DFT results

ScPt2In [P63/mmc] was studied in DFT-r2SCAN, where its rigidity modulus equals 38 GPa and its E equals 104 GPa.

cubic FeCoGaGe [No. 216] was studied in DFT-r2SCAN, where its rigidity modulus equals 67 GPa and its E equals 174 GPa.

Within DFT-PBEsol, orthorhombic KNb2O4 [No. 59] is found to have a rigidity modulus of 41 GPa and an E of 109 GPa.

Within r²SCAN+rVV10, hexagonal Pd6Ge2Te [No. 189] is found to have a rigidity modulus of 36 GPa and an E of 99 GPa.

hydroxylherderite (CaBe(PO4)(OH)) was studied in DFT-r2SCAN, where its rigidity modulus equals 57 GPa and its E equals 143 GPa.

Within DFT-r2SCAN, 211 MAX phase Nb2AlC is found to have a rigidity modulus of 120 GPa and an E of 296 GPa. Measurements on it find a shear modulus of 117 GPa and a Young's modulus of 294 GPa (ceramic).

Within r²SCAN+U, LiMnPO4 [Cmcm] is found to have a rigidity modulus of 53 GPa and an E of 138 GPa.

cubic RhO2 (rhodium dioxide) [No. 205] was studied in DFT-r2SCAN, where its rigidity modulus equals 149 GPa and its E equals 381 GPa.